GaPdMn2N in P4/mmm | DFT (LDA) (remark: not the ground state) | E_form -0.24 eV/atom
kesterite Cu2HgSnSe4 | DFT-r2SCAN (remark: doubtful: it includes the strain energy of another functional's geometry) | E_form -0.33 eV/atom
In2CuO4 in I4/mmm | SevenNet-l3i5 (machine-learned potential) | E_form -1.06 eV/atom
VAu3 in I4/mmm | DFT-r2SCAN (remark: not the ground state) | E_form -0.06 eV/atom
MgLiCuSiSTe3 in P1 | DFT-r2SCAN | E_form -0.66 eV/atom
InAl3BP5 in R3m | DFT-r2SCAN | E_form -0.40 eV/atom
RhGa2 in P4/mmm | DFT (LDA) | E_form -0.46 eV/atom
V3O in I-42m | DFT-HSE06 (remark: doubtful: it includes the strain energy of another functional's geometry) | E_form -0.65 eV/atom
Ta5AgIn4 in P4/mmm | PET-OMat-S (machine-learned potential) | E_form 0.25 eV/atom
ordered TiCo2Ga0.5Al0.5 in I-4m2 | PET-OMat-S (machine-learned potential) | E_form -0.48 eV/atom
Np2Te5 in P4_2/nmc | DFT-r2SCAN (remark: doubtful: it includes the strain energy of another functional's geometry) | E_form -0.93 eV/atom
MnFeCo2Pd4 in Pmm2 | SevenNet-0 (machine-learned potential) | E_form -0.05 eV/atom